compound & space group & case & theory & remark & result & experimental value \\
\hline
Hg$_{2}$P$_{3}$ & C2/m & - & TPSS & - & density of states within about 0.2 eV of the Fermi energy 0.159 states/eV per atom & - \\
CdSr & Pm$\bar{3}$m & - & DFT-LDA & - & density of states within about 0.2 eV of the Fermi energy 0.723 states/eV per atom; mean Fermi velocity ⟨v$_{F}$⟩ 5.601 10⁵ m/s & - \\
B2 AuLu & - & ε$_{biax}$ = -2% in the (111) plane & GGA-PBE & - & density of states within about 0.2 eV of the Fermi energy 0.487 states/eV per atom; mean Fermi velocity ⟨v$_{F}$⟩ 7.205 10⁵ m/s; strain energy per atom 8.306 meV per atom; mean in-plane normal stress in the tension-positive convention -3.086 GPa & - \\
Mo (molybdenum) & Im$\bar{3}$m & - & DFT-LDA & - & density of states within about 0.2 eV of the Fermi energy 0.639 states/eV per atom; mean Fermi velocity ⟨v$_{F}$⟩ 7.813 10⁵ m/s & - \\
FeMn & P4/mmm & uniaxial strain ε = +1.6% along [001] & GGA-PBEsol & doubtful & density of states within about 0.2 eV of the Fermi energy 1.485 states/eV per atom; mean Fermi velocity ⟨v$_{F}$⟩ 3.278 10⁵ m/s; strain energy per atom 2.301 meV per atom; longitudinal stress in uniaxial tension (+) or compression (−) 4.733 GPa & - \\
NbTe2 & R3m & at 8 GPa & optB88-vdW & - & density of states within about 0.2 eV of the Fermi energy 0.898 states/eV per atom; mean Fermi velocity ⟨v$_{F}$⟩ 2.530 10⁵ m/s & - \\
NiFe & P3m1 & - & GGA-PBE & - & density of states within about 0.2 eV of the Fermi energy 0.934 states/eV per atom; spin polarisation in the vicinity of the Fermi level -60.88 %; largest local magnetic moment (spin contribution) 2.545 μB; orientationally averaged unscreened plasma frequency 5.502 eV; ω$_{p}$ (basal plane) 5.845 eV; Drude plasma frequency for light polarized along c 4.742 eV & Fe0.5Ni0.5 (alloy, Fm-3m): ordered moment = 2.6 μB (for Fe, neutron diffraction and magnetometry) \\
InAg$_{2}$ & P6$_{3}$/mmc & - & GGA-PBEsol & - & density of states within about 0.2 eV of the Fermi energy 0.228 states/eV per atom & - \\
MoTiPb$_{2}$O$_{6}$ & I4/m & - & GGA-PBEsol & - & density of states within about 0.2 eV of the Fermi energy 0.389 states/eV per atom & - \\
ordered Zr$_{0.5}$Ti$_{0.5}$Te$_{2}$ & - & two-dimensional crystal, both in-plane lattice constants changed by -1.5% & GGA-PBEsol & doubtful & density of states within about 0.2 eV of the Fermi energy 0.384 states/eV per atom & - \\
LiPtIn2 & Fm-3m & - & WC & - & density of states within about 0.2 eV of the Fermi energy 0.250 states/eV per atom; mean Fermi velocity ⟨v$_{F}$⟩ 10.84 10⁵ m/s & - \\
NbTaLi$_{2}$Se$_{6}$ & P4/m & - & GGA-PBEsol & - & density of states within about 0.2 eV of the Fermi energy 0.262 states/eV per atom & - \\
TiN (titanium mononitride) & Fm$\bar{3}$m & constrained to the TiC lattice & RPBE & - & density of states within about 0.2 eV of the Fermi energy 0.476 states/eV per atom; mean Fermi velocity ⟨v$_{F}$⟩ 6.441 10⁵ m/s & - \\
epsilon-tantalum mononitride & P$\bar{6}$2m & ε$_{biax}$ = +0.75% in the (10$\bar{1}$0) plane & GGA-PBEsol & - & density of states within about 0.2 eV of the Fermi energy 0.098 states/eV per atom; strain energy per atom 2.634 meV per atom; mean in-plane normal stress in the tension-positive convention 4.939 GPa & - \\
1T-PtSe2 & P-3m1 & - & DFT-LDA & - & density of states within about 0.2 eV of the Fermi energy 0.224 states/eV per atom; mean Fermi velocity ⟨v$_{F}$⟩ 3.603 10⁵ m/s & - \\
TiNbSr$_{2}$O$_{6}$ & P4/mmm & at 6 gigapascals & WC & - & density of states within about 0.2 eV of the Fermi energy 0.179 states/eV per atom & - \\